Within r2SCAN, In2Pd2NiMg5 in P4/mbm is found to have a Ni 3d contribution to N(EF) in states per eV per Ni atom of 0.39, a Pd 4d contribution to N(EF) in states per eV per Pd atom of 0.11, an In 5s contribution to N(EF) in states per eV per In atom of 0.094 and an In 5p contribution to N(EF) in states per eV per In atom of 0.45.